The neutral Ni self-interstitial (Ni(i)) in tetragonal Ge2 Nb1 Ni1 [P4/nmm] (32-atom cell) was studied in PBEsol, where its largest shift of a host atom equals 0.251 Å.

A neutral Sc-site vacancy (VSc) (12-fold site) in orthorhombic C1 Sc4 Se3 [Cmmm] (32-atom cell, from the pure elements) was studied in PBEsol, where its formation energy equals 2.3 eV.

An atomically thin sheet of triclinic P1 S4 Sc1 [P-1] (2 layers) was studied in r2SCAN+D3(BJ), where its cleavage energy equals 0.3 J/m².

Within SCAN+rVV10, a P-on-N substitution (PN) in tetragonal Ca1 N2 Sn1 [I-42d] (1 in 16) (remark: doubtful: it includes the strain energy of another functional's geometry) is found to have a substitution energy of 0.6 eV.

Within r²SCAN, a neutral Ag-site vacancy (VAg) (next to 10 Ag and 2 Al) in monoclinic Ag7 Al1 [C2/m] (32-atom cell, Ag-rich) is found to have a formation energy of 0.8 eV.

Within r²SCAN, a tetragonal Ga1 Pd4 Y5(110) slab [P4/mmm] (7.4 Å film) is found to have a work function of 3.4 eV.

Within PBE0@PBE, a K-on-Na substitution (KNa) in monoclinic Au1 Na1 O2 [P2_1/m] (1 in 8) is found to have a computed widest gap near the Fermi level of 3.637 eV and a computed gap between filled and empty levels of 3.637 eV.

Within PBEsol, neutral antisite Mn on the Ga sublattice (MnGa) (6-fold site) in orthorhombic Fe6 Ga6 Mn1 [Immm] (26-atom cell) is found to have a density of states within about 0.4 eV of the Fermi level of 0.611 states/eV per atom, a spin polarisation near the Fermi level of -11.82 %, a net spin moment of the cell of 32.01 μB and a largest spin moment on one atom of 3.520 μB.

An atomically thin sheet of monoclinic Ga1 In1 Se3 [C2/m] (1 layer) was studied in EV93, where its electron affinity equals 4.3 eV.

Within r2SCAN+D3(BJ), an As-on-Se substitution (AsSe) (site 9 of 9) in monoclinic Mo1 S1 Se9 Ta4 [Cm] (1 in 27) is found to have a density of states within about 0.4 eV of the Fermi level of 0.595 states/eV per atom.

a hexagonal Be2 Ru1(10-10) slab [P6_3/mmc] (7.5 Å film) was studied in HSE06, where its work function equals 4.4 eV.

tetragonal Cs1 Fe1 H4 Rb1 [I-4m2] was studied in PBEsol, where its density of states within about 0.4 eV of the Fermi level equals 0.762 states/eV per atom, its spin polarisation near the Fermi level equals -96.45 %, its largest spin moment on one atom equals 1.947 μB and its energy of mixing from Cs2FeH4 and Rb2FeH4 in the I4/mmm structure equals 4.848 meV/atom.

Within HSE06, a tetragonal Mg2 O3 Zn1(100) slab [P4/nmm] (9.0 Å film) is found to have a computed smallest direct gap of 2.518 eV.

Within r²SCAN, a vanadium-on-Ru substitution in orthorhombic Al2 Ru1 [Fddd] (1 in 8) is found to have a lattice constant a of 4.733 Å, a lattice constant b of 8.017 Å, a lattice constant c of 8.810 Å, a mean distance from the doped site to its 10 nearest neighbours of 2.679 Å and a change in volume per atom of 1.340 %.

Within r2SCAN+SOC, a neutral Rh vacancy in Sc2Rh6B [Fm-3m] (36-atom cell) is found to have a density of states within about 0.4 eV of the Fermi level of 0.736 states/eV per atom.

a tetragonal Hf1 La1 Rh2(110) slab [P4/mmm] (6.9 Å film) was studied in r²SCAN, where its mean distance to the nearest neighbour equals 2.786 Å, its distance between the film's outermost nuclei equals 5.519 Å and its shortest distance between two atoms equals 2.649 Å.

An Ag-on-Cu substitution (AgCu) in rhombohedral Au4 Cu1 Ga2 Sr1 [R-3m] (1 in 4) was studied in PBEsol, where its density of states within about 0.4 eV of the Fermi level equals 0.355 states/eV per atom.

a monoclinic Au1 Cl4 K5(100) slab [C2/m] (12.9 Å film) was studied in HSE06, where its mean distance to the nearest neighbour equals 3.086 Å, its distance between the film's outermost nuclei equals 12.41 Å and its shortest distance between two atoms equals 2.936 Å.

Within SOGGA, FeCo2Pt3Ni2 [P4mm] is found to have a density of states within about 0.2 eV of the Fermi level of 1.248 states/eV per atom, a spin polarisation near the Fermi level of -59.45 % and a largest spin moment on one atom of 2.761 μB.

Within HSE06, orthorhombic Cs1 Hg2 In1 Se4 [I222] is found to have a lattice constant a of 6.893 Å, a lattice constant b of 8.691 Å and a lattice constant c of 9.614 Å.

Within HSE06, Zr substituting for Hf (15-fold site) in Hf5Si3 [P63/mcm] (5% Zr) is found to have a density of states within about 0.4 eV of the Fermi level of 0.360 states/eV per atom.

Within HSE06, a B-on-Al substitution (BAl) (site 3 of 3) in monoclinic ordered Ga2.5Al1.5N3P [Cm] (1 in 6) is found to have a substitution energy of 2.6 eV.

hexagonal Ca1 Ni2 Zn3 [P6/mmm] was studied in N12 (remark: doubtful), where its density of states within about 0.4 eV of the Fermi level equals 0.461 states/eV per atom.

Within LDA, the (010) surface of HgZnS2 [Pna21] (11.9 Å film) is found to have an ionization potential of 6.1 eV.

a hexagonal Au3 Ga6 Sr2(10-10) slab [P-62m] (13.6 Å film) was studied in PBEsol, where its density of states within about 0.2 eV of the Fermi level equals 0.385 states/eV per atom.

The neutral Sr self-interstitial (Sr(i)) in tetragonal As1 Pd4 Sn3 Sr2 [P-4m2] (30-atom cell) was studied in optPBE-vdW, where its density of states within about 0.4 eV of the Fermi level equals 0.494 states/eV per atom.

Within HSE06, an In-on-Si substitution (InSi) (next to 4 Hf and 4 Si) in monoclinic Hf1 Si2 [C2/c] (1 in 20) is found to have a density of states within about 0.4 eV of the Fermi level of 0.177 states/eV per atom.

Within SG4, a Pb-on-In substitution (PbIn) in tetragonal In2 Sn1 Zr5 [I4/mcm] (1 in 8) is found to have a density of states within about 0.4 eV of the Fermi level of 1.126 states/eV per atom.

Within r2SCAN+rVV10, CoNiAu2Sn8 [I4/mmm] is found to have a density of states within about 0.4 eV of the Fermi level of 0.426 states/eV per atom.

Within HSE06+D3, a sheet of Ga2SeS [Cm] (1 layer) is found to have a computed smallest direct gap of 3.149 eV.

Within r²SCAN, a neutral Ni-site vacancy (VNi) in tetragonal Ni1 Pd1 Zn5 [P4/mmm] (28-atom cell, from the pure elements) is found to have a formation energy of 0.8 eV.

Within HSE03+SOC, the (001) surface of Au3Cu2 [C2/m] (13.4 Å film) is found to have a computed band gap of 0.0 eV.